DFT (r2SCAN) predicts that La8FeAg2 (space group C2/m) has an average La Bader charge of 0.65 e, an average Fe Bader charge of -1.69 e and an average Ag Bader charge of -1.76 e.